Simulation summary

Task: estimate the PBEsol on r²SCAN geometries result for a substitutional silicon impurity at the titanium site in Ti2CN in I4_1/amd, no. 141 (an ordered alloy) (remark: not checked against measurements).
Answer: solution energy of Si relative to bulk Si and bulk Ti 3.66 eV

Q: What does rev-vdW-DF2 on r²SCAN+rVV10 geometries give for one N2 molecule in amorphous SiCN:H with a hydrogen content of 21 at.% (simulation cell Si46N32C26H28) (at one cell's lowest site, centred 2.14 Å from the nearest atom of the undisturbed glass, closest contact N to H 2.34 Å) (remark: not checked against measurements; the glass is a bond-switching model; bonds of the glass change; for the intact gas, which may also react with the glass)?
A: The ΔE_sol (free gas → dissolved state, negative if exothermic) is -0.38 eV.

Task: estimate the PBEsol on r²SCAN geometries result for cobalt in an interstitial position in Ta2C in P-3m1, no. 164 (remark: not checked against measurements).
Answer: dissolution energy of Co, referenced to bulk Co 3.70 eV

Task: estimate the RPBE on r²SCAN geometries result for a substitutional tin impurity at the molybdenum site in MoSi2 in I4/mmm, no. 139 (rich limits set by the pure elements or spontaneous vacancies, ignoring other compounds) (remark: not checked against measurements; may not be converged with the cell's size).
Answer: dissolution energy of Sn from bulk Sn (Mo-rich) 5.89 eV and dissolution energy of Sn from bulk Sn (Si-rich) 4.51 eV